DFT results

Within r2SCAN with HSE06 band edges, a B(Ca) center in calcium fluoride (space group Fm-3m) (remark: such peaks were too low in GaN; this method missed its lab check on levels) is found to have a luminescence band maximum for radiative capture of a hole by the defect with charge -2 of 6.58 eV.

A Bi(Hf) center in ordered Hf0.5Zr0.5O2 (space group Cmmm) was studied in r2SCAN with HSE06 band edges (remark: such peaks were too low in GaN; this method missed its lab check on levels), where its PL peak position for radiative electron capture by the +1 charge state equals 2.14 eV.

Interstitial Ru in rhombohedral Sb2Te3 (space group R-3m) was studied in r2SCAN+rVV10 with HSE06 band edges (remark: an unsure finite-size correction; a lower state may be missing; such peaks were too low in GaN; this method missed its lab check on levels), where its PL peak position for radiative electron capture by the +1 charge state equals 0.20 eV.

Within r2SCAN with HSE06 band edges, an Ir(Hf) center in monoclinic hafnium oxide (space group P21/c) (remark: such peaks were too low in GaN) is found to have a PL peak position for radiative electron capture by the 0 charge state of 2.22 eV.